Computed values

[HSE06 on r2SCAN geometries] amorphous In-Ga-Zn-O (In:Ga:Zn = 1:3:2), Ga atom (bonded to 4 O; 3.94 Å from the defect) at interstitial H (charge +1; as a hydroxyl; nearest metals Ga at 2.5 Å, Ga at 2.6 Å, In at 2.9 Å, In at 3.3 Å and Zn at 3.5 Å) (remark: such values missed their lab check; a learned potential made the glass): gallium-71 quadrupolar coupling C_Q = 10.7 MHz
[r2SCAN] amorphous InGaZnO4 of low density (4.75 g/cm³), Ga atom (neighbours O at 1.84, 1.84 and 1.87 Å; H at 1.56 Å; nearest metal In at 2.99 Å; 1.56 Å from the defect) at interstitial H (charge -1; as H on metal; nearest metals Ga at 1.6 Å, Ga at 2.0 Å, Ga at 2.8 Å, Zn at 3.3 Å and In at 3.4 Å) (remark: such values missed their lab check; a learned potential made the glass; usually not the lowest form at this charge): gallium-71 quadrupolar coupling C_Q = 19.9 MHz, asymmetry η_Q of the quadrupole coupling tensor = 0.55
[HSE06 on r2SCAN geometries] amorphous In-Ga oxide (In:Ga = 1:2), Ga atom (bonded to 5 O; to 4 O without the defect; 3.21 Å from the defect) at an O vacancy (charge 0; the missing O was bonded to 1 In and 2 Ga; nearest metals Ga at 1.6 Å, Ga at 1.8 Å, In at 2.2 Å, Ga at 3.2 Å and Ga at 3.5 Å) (remark: such values missed their lab check; a learned potential made the glass): gallium-71 quadrupolar coupling C_Q = 16.9 MHz
[r2SCAN with semicore states] amorphous gallium zinc oxide with an atomic Ga:Zn ratio of 5:1, Ga atom (bonded to 5 O at 1.84 to 2.02 Å), pristine, quenched model 1 (remark: such values missed their lab check; a learned potential made the glass): gallium-71 quadrupolar coupling C_Q = -13.0 MHz
[LAK on r2SCAN geometries] amorphous In-Ga-Zn oxide (In:Ga:Zn = 2:3:1), Ga atom (neighbours O at 1.79, 1.80, 1.87 and 1.91 Å; nearest metal Zn at 2.93 Å; 2.42 Å from the defect) at interstitial H (charge +1; as a hydroxyl; nearest metals Ga at 2.4 Å, Ga at 2.5 Å, Ga at 2.8 Å, Ga at 2.8 Å and In at 3.2 Å) (remark: such values missed their lab check; a learned potential made the glass): gallium-71 quadrupolar coupling C_Q = 25.7 MHz, asymmetry η_Q of the quadrupole coupling tensor = 0.36
[HSE06 on r2SCAN geometries] amorphous In-Ga-Zn-O (In:Ga:Zn = 3:1:2), Ga atom (bonded to 4 O at 1.80 to 1.87 Å), pristine, quenched model 3 (remark: such values missed their lab check; a learned potential made the glass): gallium-71 quadrupolar coupling C_Q = 10.2 MHz
[HSE06 on r2SCAN geometries] amorphous In-Ga-Zn-O (In:Ga:Zn = 2:1:1), Ga atom (with a share of the trapped electrons; neighbours O at 1.83, 1.87 and 1.91 Å; nearest metal Ga at 2.64 Å; 1.58 Å from the defect) at an O vacancy (charge 0; the missing O was bonded to 1 In and 2 Ga; nearest metals Ga at 1.6 Å, Ga at 1.6 Å, In at 2.1 Å, Zn at 3.2 Å and In at 3.2 Å) (remark: such values missed their lab check; a learned potential made the glass): gallium-71 quadrupolar coupling C_Q = -12.0 MHz, asymmetry η_Q of the quadrupole coupling tensor = 0.43
[HSE06 on r2SCAN geometries] amorphous In-Ga-Zn-O (In:Ga:Zn = 4:2:3), Ga atom (bonded to 4 O at 1.80 to 1.88 Å), pristine, quenched model 3 (remark: such values missed their lab check; a learned potential made the glass; the sign means little, as η is near 1): gallium-71 quadrupolar coupling C_Q = -16.3 MHz
[LAK on r2SCAN geometries] amorphous indium gallium oxide with an atomic In:Ga ratio of 1:1, Ga atom (bonded to 4 O; 2.74 Å from the defect) at an O vacancy holding two H (charge +2; as one H on metal and a hydroxyl; the missing O was bonded to 1 In and 2 Ga; nearest metals Ga at 1.6 Å, In at 2.1 Å, Ga at 2.7 Å, Ga at 3.0 Å and In at 3.2 Å) (remark: such values missed their lab check; a learned potential made the glass): gallium-71 quadrupolar coupling C_Q = -24.9 MHz
[r2SCAN with semicore states] amorphous In-Ga-Zn-O (In:Ga:Zn = 2:2:1), Ga atom (bonded to 4 O at 1.78 to 1.90 Å), pristine, quenched model 4 (remark: such values missed their lab check; a learned potential made the glass): gallium-71 quadrupolar coupling C_Q = -27.5 MHz
[r2SCAN] amorphous gallium zinc oxide with an atomic Ga:Zn ratio of 2:1, Ga atom (bonded to 5 O; to 4 O without the defect; 2.83 Å from the defect) at interstitial H (charge -1; as a hydroxyl; nearest metals Zn at 2.4 Å, Zn at 2.5 Å, Zn at 2.6 Å, Zn at 2.8 Å and Ga at 2.8 Å) (remark: such values missed their lab check; a learned potential made the glass; metals trap two of the electrons, and in HSE06 such forms are almost never as stable as charge +1; includes a lasting rearrangement of the glass): gallium-71 quadrupolar coupling C_Q = -14.8 MHz, asymmetry η_Q of the quadrupole coupling tensor = 0.67
[LAK on r2SCAN geometries] amorphous In-Ga-Zn oxide (In:Ga:Zn = 5:1:3), Ga atom (bonded to 4 O; 3.49 Å from the defect) at an O vacancy (charge +2; the missing O was bonded to 1 Ga and 2 Zn; nearest metals Zn at 2.4 Å, Zn at 2.5 Å, Ga at 2.7 Å, In at 2.9 Å and Ga at 3.4 Å) (remark: such values missed their lab check; a learned potential made the glass): gallium-71 quadrupolar coupling C_Q = 25.0 MHz
[HSE06 on r2SCAN geometries] amorphous In-Ga-Zn oxide (In:Ga:Zn = 1:3:6), Ga atom (bonded to 4 O; 3.76 Å from the defect) at an O vacancy (charge +2; the missing O was bonded to 1 Ga and 3 Zn; nearest metals Zn at 2.1 Å, Zn at 2.4 Å, Ga at 2.5 Å, Ga at 2.9 Å and Zn at 3.2 Å) (remark: such values missed their lab check; a learned potential made the glass; the structure isn't a minimum in HSE06; includes a lasting rearrangement of the glass; the sign means little, as η is near 1): gallium-71 quadrupolar coupling C_Q = 20.6 MHz
[HSE06 on r2SCAN geometries] amorphous indium gallium oxide with an atomic In:Ga ratio of 1:5, Ga atom (neighbours O at 1.88, 1.88, 1.93 and 1.97 Å; H at 1.69 Å; nearest metal Ga at 2.79 Å; 1.69 Å from the defect) at interstitial H (charge -1; as H on metal; nearest metals Ga at 1.7 Å, Ga at 1.8 Å, Ga at 2.3 Å, Ga at 2.8 Å and In at 3.3 Å) (remark: such values missed their lab check; a learned potential made the glass; usually not the lowest form at this charge): gallium-71 quadrupolar coupling C_Q = 17.1 MHz, asymmetry η_Q of the quadrupole coupling tensor = 0.30
[LAK on r2SCAN geometries] amorphous In-Ga-Zn-O (In:Ga:Zn = 2:1:2), Ga atom (bonded to 5 O; 3.91 Å from the defect) at an O vacancy (charge 0; the missing O was bonded to 1 In, 1 Ga and 1 Zn; nearest metals Zn at 1.7 Å, In at 1.8 Å, Ga at 2.4 Å, Zn at 2.9 Å and In at 3.2 Å) (remark: such values missed their lab check; a learned potential made the glass): gallium-71 quadrupolar coupling C_Q = -17.9 MHz
[HSE06 on r2SCAN geometries] non-crystalline Ga2O3, Ga atom (bonded to 5 O at 1.80 to 2.22 Å), pristine, quenched model 4 (remark: such values missed their lab check; a learned potential made the glass): gallium-71 quadrupolar coupling C_Q = -30.4 MHz